Computed values

formula	system	theory	remark	result
Pca2_1 HfO2 (001) slab in vacuum (6 cation layers)	polar axis c, 1×2 cell, with 2 × (OH⁻ added on the positive face and H⁺ added on the negative face), doped with 1 Al for Hf and 1 interstitial H per 52 Å² cell, dopants in the outermost cation layer at the polarization's negative face	r2SCAN+rVV10	not checked against measurements	dissolution energy of aluminium from α-alumina and H2O, with monoclinic HfO2 as by-product -1.045 eV per Al
free-standing (101) slab of tetragonal (P42/nmc) ZrO2 with 6 cation layers	indexed on a 3.6 × 3.6 × 5.2 Å cell, bare, doped with 1 Al for Zr and 1 interstitial H per 45 Å² cell, dopants in the second cation layer	r2SCAN on r2SCAN+rVV10 geometries	not checked against measurements	dissolution energy of aluminium from α-alumina and H2O, with monoclinic ZrO2 as by-product 0.713 eV per Al; change in vacuum-level offset upon doping (face nearer the dopants minus far face) -0.25 eV